Formula	Case	Theory	Remark	Ferroelectric switching energy barrier [meV per formula unit]	Total energy change on polarization reversal with the dopant configuration frozen [meV per formula unit]	Psp (half the switching charge along c) [μC/cm2]
HfO2:In (Pca2₁, 6.25% cation-site substitution, 1.56% of O sites vacant for charge balance)	(001) epitaxial film, biaxial strain of 0%, alloy modelled by one Hf30In2O63 SQS, spatially uniform switching by oxygen transit through the metal planes, via Pbcm	r2SCAN+rVV10	not checked against measurements	181.1	11.8	68.3